Computed values

compound & case & theory & remark & result \\
\hline
uncovered (0001) face of cobalt & Cl atom (in Cl4Ta; bonded to Ta, and to 2 Co of the surface; one of 2 alike) of the adsorbed product of the step TaCl5 → TaCl4* + Cl*, surface concentration Γ = 1.19 nm⁻² & r2SCAN+rVV10 & the product may have lower forms & interatomic distance between bonded Cl and Ta atoms 2.40 angstrom; shortest Cl–Co bond length to the surface 2.61 angstrom; longest adsorbate–surface Cl–Co bond 2.66 angstrom; z coordinate relative to the highest non-hydrogen atom of the slab without adsorbate 2.4 angstrom \\
bare Al(111) & Cl atom (in Cl4Ta; bonded to Ta; one of 2 alike) of the adsorbed product of the step TaCl5 → TaCl4* + Cl*, coverage 0.91 per nm² & r2SCAN+rVV10 & the product may have lower forms & interatomic distance between bonded Cl and Ta atoms 2.34 angstrom; z coordinate relative to the highest non-hydrogen atom of the slab without adsorbate 3.1 angstrom \\